DFT results

We ran r2SCAN+rVV10 on the band of the symmetric Si-H stretch of SiH3 bonded to Si (one mode per cell) at the reacting site after the step Si2H6(g) → SiH3* + SiH3* (at the two atoms of one dimer (bare Si and bare Ge)) on otherwise H-terminated Si(001)-2×1 (in-plane cell area of 2.4 nm²) (remark: the product may have lower forms) and found that its d_avg of the bonds involved in the stretching mode is 1.486 Å and its interatomic force constant along the bond axis, from the Cartesian Hessian is 16.5 eV/Å².